1. trigonal Mg2CdO3 (P-3m1, No. 164): r²SCAN lattice contribution to the thermal conductivity along a at 300 K (Boltzmann transport, r2SCAN functional) 11.65 W/m-K, lattice thermal conductivity along the b axis at 300 K (BTE, r2SCAN) 11.65 W/m-K, lattice thermal conductivity κL in the c direction at 300 K from the phonon BTE with the r2SCAN functional 7.92 W/m-K, MFP below which phonons contribute 50% of κ_lat at 300 K (r²SCAN, BTE) 14.8 nm, isotopically pure average lattice thermal conductivity at 300 K (r2SCAN, BTE) 10.75 W/m-K, four-phonon contribution to the total scattering rate of heat-carrying phonons at 300 K (BTE, r2SCAN) 7.3 %
2. monoclinic K5InSe4 (P21/c, No. 14): r2SCAN+rVV10 lattice contribution to the thermal conductivity along a at 300 K (Boltzmann transport, r2SCAN functional) 0.44 W/m-K, lattice thermal conductivity along the b axis at 300 K (BTE, r2SCAN) 0.43 W/m-K, lattice thermal conductivity κL in the c direction at 300 K from the phonon BTE with the r2SCAN functional 0.44 W/m-K, MFP below which phonons contribute 50% of κ_lat at 300 K (r²SCAN, BTE) 5.9 nm, isotopically pure average lattice thermal conductivity at 300 K (r2SCAN, BTE) 0.43 W/m-K, four-phonon contribution to the total scattering rate of heat-carrying phonons at 300 K (BTE, r2SCAN) 21.6 %
3. ZnGa2O4 (P4122): r²SCAN lattice contribution to the thermal conductivity along a at 300 K (Boltzmann transport, r2SCAN functional) 18.00 W/m-K, lattice thermal conductivity along the b axis at 300 K (BTE, r2SCAN) 18.00 W/m-K, lattice thermal conductivity κL in the c direction at 300 K from the phonon BTE with the r2SCAN functional 19.44 W/m-K, MFP below which phonons contribute 50% of κ_lat at 300 K (r²SCAN, BTE) 259.9 nm, isotopically pure average lattice thermal conductivity at 300 K (r2SCAN, BTE) 18.71 W/m-K, four-phonon contribution to the total scattering rate of heat-carrying phonons at 300 K (BTE, r2SCAN) 4.6 % [measured: ZnGa2O4 (spinel, Fd-3m): thermal conductivity 22.1 W/(m K) (single crystal, 298 K), thermal conductivity 22.13 W/(m K) (single crystal, 298 K)]
4. cubic Ti6Ga2O (Fm-3m, No. 225): r²SCAN lattice contribution to the thermal conductivity along a at 300 K (Boltzmann transport, r2SCAN functional) 12.88 W/m-K, lattice thermal conductivity along the b axis at 300 K (BTE, r2SCAN) 12.88 W/m-K, lattice thermal conductivity κL in the c direction at 300 K from the phonon BTE with the r2SCAN functional 12.88 W/m-K, MFP below which phonons contribute 50% of κ_lat at 300 K (r²SCAN, BTE) 24.2 nm, isotopically pure average lattice thermal conductivity at 300 K (r2SCAN, BTE) 13.34 W/m-K, four-phonon contribution to the total scattering rate of heat-carrying phonons at 300 K (BTE, r2SCAN) 4.8 %
5. orthorhombic GaAlO3 (Pna21, No. 33): r²SCAN lattice contribution to the thermal conductivity along a at 300 K (Boltzmann transport, r2SCAN functional) 4.85 W/m-K, lattice thermal conductivity along the b axis at 300 K (BTE, r2SCAN) 3.95 W/m-K, lattice thermal conductivity κL in the c direction at 300 K from the phonon BTE with the r2SCAN functional 4.08 W/m-K, MFP below which phonons contribute 50% of κ_lat at 300 K (r²SCAN, BTE) 29.6 nm, isotopically pure average lattice thermal conductivity at 300 K (r2SCAN, BTE) 4.34 W/m-K, four-phonon contribution to the total scattering rate of heat-carrying phonons at 300 K (BTE, r2SCAN) 10.7 %
6. trigonal YGeAsO6 (P-31c, No. 163): r²SCAN lattice contribution to the thermal conductivity along a at 300 K (Boltzmann transport, r2SCAN functional) 16.59 W/m-K, lattice thermal conductivity along the b axis at 300 K (BTE, r2SCAN) 16.59 W/m-K, lattice thermal conductivity κL in the c direction at 300 K from the phonon BTE with the r2SCAN functional 12.29 W/m-K, MFP below which phonons contribute 50% of κ_lat at 300 K (r²SCAN, BTE) 43.7 nm, isotopically pure average lattice thermal conductivity at 300 K (r2SCAN, BTE) 15.30 W/m-K, four-phonon contribution to the total scattering rate of heat-carrying phonons at 300 K (BTE, r2SCAN) 3.0 %
7. trigonal Sn2GeTe3 (P31, No. 144): r²SCAN lattice contribution to the thermal conductivity along a at 300 K (Boltzmann transport, r2SCAN functional) 1.30 W/m-K, lattice thermal conductivity along the b axis at 300 K (BTE, r2SCAN) 1.30 W/m-K, lattice thermal conductivity κL in the c direction at 300 K from the phonon BTE with the r2SCAN functional 0.83 W/m-K, MFP below which phonons contribute 50% of κ_lat at 300 K (r²SCAN, BTE) 15.1 nm, isotopically pure average lattice thermal conductivity at 300 K (r2SCAN, BTE) 1.15 W/m-K, four-phonon contribution to the total scattering rate of heat-carrying phonons at 300 K (BTE, r2SCAN) 11.7 %
8. ZrSnO4 (P2/c): r²SCAN lattice contribution to the thermal conductivity along a at 300 K (Boltzmann transport, r2SCAN functional) 14.30 W/m-K, lattice thermal conductivity along the b axis at 300 K (BTE, r2SCAN) 10.29 W/m-K, lattice thermal conductivity κL in the c direction at 300 K from the phonon BTE with the r2SCAN functional 13.80 W/m-K, MFP below which phonons contribute 50% of κ_lat at 300 K (r²SCAN, BTE) 50.3 nm, isotopically pure average lattice thermal conductivity at 300 K (r2SCAN, BTE) 13.00 W/m-K, four-phonon contribution to the total scattering rate of heat-carrying phonons at 300 K (BTE, r2SCAN) 2.7 %